{"compound": "Sc2S3", "space_group": "Fddd", "method": "r2SCAN+rVV10", "bulk modulus K [GPa]": 64}
{"compound": "InSiPS", "space_group": "R3m", "method": "r2SCAN+rVV10", "bulk modulus K [GPa]": 36}
{"compound": "LiCa2Pd6", "space_group": "Fm-3m", "method": "DFT-r2SCAN", "bulk modulus K [GPa]": 88}
{"compound": "Pt2Fe6YbBaSb24", "space_group": "R-3", "method": "DFT-r2SCAN", "bulk modulus K [GPa]": 94}
{"compound": "PaOs3B", "space_group": "P63/mmc", "method": "r2SCAN+rVV10", "bulk modulus K [GPa]": 282}
{"compound": "Al4Co2O9", "space_group": "P-3c1", "method": "DFT-r2SCAN", "bulk modulus K [GPa]": 260}
{"compound": "OsIr3Al4", "space_group": "R-3m", "method": "DFT-r2SCAN", "bulk modulus K [GPa]": 255}
{"compound": "Ti3Mg3O2N4", "space_group": "P-3m1", "method": "DFT-r2SCAN", "bulk modulus K [GPa]": 220}
{"compound": "La3Ag", "space_group": "Pm-3m", "method": "r2SCAN+rVV10", "bulk modulus K [GPa]": 40}
{"compound": "Ru4Sn6ThTe6", "space_group": "R-3", "method": "DFT-PBEsol", "bulk modulus K [GPa]": 91}
{"compound": "K2Ge2O3", "space_group": "R-3m", "method": "r2SCAN+rVV10", "bulk modulus K [GPa]": 42}
{"compound": "Al4Ga2S9", "space_group": "Cc", "method": "DFT-r2SCAN", "bulk modulus K [GPa]": 37}